Calculated properties

Within GGA-PBEsol, Nb2TaN3 in P-6m2, no. 187 is found to have a crystal density of 10.62 g/cm3, an energy above the convex hull of competing phases of 4 meV atom⁻¹ and a D(E_F) of 0.09 per eV per atom. GaKO2 in I-42d, no. 122 was studied in r²SCAN, where its crystal density equals 3.89 g/cm3, its energy above the convex hull of competing phases equals -127 meV atom⁻¹ and its cohesive energy equals 4.39 eV/atom. Experiment gives GaKO2 (Pbca) a density of 3.78 g/cm³. Within r2SCAN+rVV10, Ga2Al2GeSb2Te in P222 is found to have a crystal density of 4.79 g/cm3 and a cohesive energy of 3.44 eV/atom. Bi2Li2RbSbTe3Se3 in C2/m, no. 12 was studied in r2SCAN+rVV10, where its crystal density equals 5.50 g/cm3, its energy above the convex hull of competing phases equals 50 meV atom⁻¹ and its cohesive energy equals 2.98 eV/atom. Within r²SCAN, Cu2C3Se2 in P21/m, no. 11 is found to have a crystal density of 4.52 g/cm3, an energy above the convex hull of competing phases of 82 meV atom⁻¹, a cohesive energy of 5.13 eV/atom and a D(E_F) of 0.58 per eV per atom. M'-type TaYO4 was studied in r²SCAN, where its crystal density equals 7.52 g/cm3, its energy above the convex hull of competing phases equals -65 meV atom⁻¹ and its cohesive energy equals 7.44 eV/atom. When TaYO4 (M' monoclinic, P2/c) is measured, the density is 7.55 g/cm³ (lightly doped phosphor). Within r2SCAN+U, FeSbO3 in P21/c, no. 14 is found to have a crystal density of 5.70 g/cm3. Within r²SCAN, Ta3Bi7O18 in C2/m, no. 12 is found to have a crystal density of 9.33 g/cm3, an energy above the convex hull of competing phases of 4 meV atom⁻¹ and a cohesive energy of 5.27 eV/atom. In the lab, Ta3Bi7O18 (phase not stated) shows a density of 9.395 g/cm³ (from XRD lattice parameters). BeZnMg2Te4 in Pm, no. 6 was studied in r2SCAN+rVV10, where its crystal density equals 4.84 g/cm3, its energy above the convex hull of competing phases equals 121 meV atom⁻¹ and its cohesive energy equals 3.03 eV/atom. CoRb3Se3 in Cmce, no. 64 was studied in r2SCAN+rVV10, where its crystal density equals 3.91 g/cm3, its energy above the convex hull of competing phases equals 23 meV atom⁻¹ and its cohesive energy equals 3.23 eV/atom. Ti10Ge7 in P-31m, no. 162 was studied in r²SCAN, where its crystal density equals 6.05 g/cm3, its energy above the convex hull of competing phases equals 5 meV atom⁻¹, its cohesive energy equals 5.08 eV/atom and its D(E_F) equals 0.55 per eV per atom. Within r²SCAN, Y4NaS5 in Immm, no. 71 (nonmagnetic calculation) is found to have a crystal density of 4.20 g/cm3, a cohesive energy of 5.45 eV/atom and a D(E_F) of 0.304 per eV per atom. B2 RhAl in Pm-3m was studied in r²SCAN, where its crystal density equals 8.18 g/cm3, its energy above the convex hull of competing phases equals -177 meV atom⁻¹, its cohesive energy equals 5.68 eV/atom and its D(E_F) equals 0.22 per eV per atom. In experiments on it, the density is 8.1 g/cm³ (X-ray). Sr2P in R-3m, no. 166 was studied in r²SCAN, where its crystal density equals 2.75 g/cm3, its energy above the convex hull of competing phases equals 44 meV atom⁻¹, its cohesive energy equals 3.35 eV/atom and its D(E_F) equals 0.32 per eV per atom. Tm2O2Se in P-3m1, no. 164 was studied in r²SCAN, where its crystal density equals 9.14 g/cm3 and its energy above the convex hull of competing phases equals -82 meV atom⁻¹. Within r²SCAN, Sn2Al3Rh4 in I4/mmm, no. 139 is found to have a crystal density of 8.67 g/cm3, an energy above the convex hull of competing phases of 111 meV atom⁻¹, a cohesive energy of 5.14 eV/atom and a D(E_F) of 0.31 per eV per atom.